crystal, system, theory, remark, bilayer binding energy [J/m2]
Sb2SeTe2, "sheet, two layers, parallel, Se over Sb", PBE+D3(BJ), -, 0.377
Ga₂TeSe, "nanosheet, two layers, parallel, Te over Ga", MACE-MPA-0+D3(BJ) (machine-learned potential), -, 0.343
molybdenum(IV) telluride, "nanosheet, two layers, turned 180°, Te over Te", rev-vdW-DF2, -, 0.213
SnSSe, "nanosheet, two layers, parallel, S over S", r²SCAN+D3(BJ), -, 0.275
In₂SeS, "nanosheet, two layers, turned 180°, S over Se", PBE+D3(BJ), -, 0.187
cadmium dichloride, "nanosheet, two layers, turned 180°, Cl over Cl", PET-OMat-S+D3(BJ) (machine-learned potential), -, 0.117
plumbous bromide, "nanosheet, two layers, parallel, Br over Br", rev-vdW-DF2, -, 0.096
WSSe, "sheet, two layers, turned 180°, S over W", DFT (LDA), -, 0.213
MoSe2, "sheet, two layers, parallel, Se over a hollow", PBE+D3(BJ), -, 0.529
WS2, "sheet, two layers, parallel, S over W", PBE+D3(BJ), -, 0.526
BiSbSeTe₂, "nanosheet, two layers, turned 180°, Te over Sb", MACE-MPA-0+D3(BJ) (machine-learned potential), -, 0.422
dibismuth tritelluride, "nanosheet, two layers, turned 180°, Te over a deeper Te", SevenNet-l3i5+D3(BJ) (machine-learned potential), -, 0.401
BiAsSe₂Te, "nanosheet, two layers, turned 180°, Te over Se", PET-OMat-S+D3(BJ) (machine-learned potential), -, 0.210
GaS, "sheet, two layers, parallel, S over Ga", PET-MAD-S 1.6+D3(BJ) (machine-learned potential), -, 0.299
MoSeTe, "sheet, two layers, parallel, Se over Te", SevenNet-l3i5+D3(BJ) (machine-learned potential), -, 0.456
WTe2, "sheet, two layers, turned 180°, Te over W", rev-vdW-DF2, doubtful, 0.336
InSbSeTe2, "sheet, two layers, parallel, Te over In", MACE-MPA-0+D3(BJ) (machine-learned potential), -, 0.413
C, "sheet, two layers, parallel, C over C", DFT (LDA), -, 0.392
InGaSe₂, "nanosheet, two layers, turned 180°, Se over a hollow", PET-MAD-S 1.6+D3(BJ) (machine-learned potential), -, 0.290
Bi₂Te₂S, "nanosheet, two layers, parallel, Te over S", PBE+D3(BJ), -, 0.415
germanium(II) selenide, "nanosheet, two layers, turned 180°, Ge over a hollow", rev-vdW-DF2, -, 0.236
moly disulfide, "nanosheet, two layers, parallel, S over S", SevenNet-0+D3(BJ) (machine-learned potential), -, 0.412
germanium carbide, "nanosheet, two layers, turned 180°, C over Ge", rev-vdW-DF2, -, 0.307
GeSb2Se4, "sheet, two layers, turned 180°, Se over Sb", rev-vdW-DF2, doubtful, 0.340